First-principles data

Within rev-vdW-DF2, the band of the symmetric Si-Cl stretch of Cl bonded to Si (one mode per cell) at the reacting site after the step SiH2Cl2(g) → SiHCl2* + H* (at neighbouring atoms of two dimers in one row (bare Ge and bare Ge)) on clean Si(001)-2×1 (2.4 nm² cell) (remark: the product may have lower forms) is found to have a d_avg of the bonds involved in the stretching mode of 2.075 angstrom.
The band of the N-H stretch of NH bonded to two Si (9 modes per cell) on β-Si3N4(0001) with 6.0 F and 6.0 NH per nm² (cell area 1.5 nm²) was studied in GGA-PBEsol, where its d_avg of the bonds involved in the stretching mode equals 1.023 angstrom.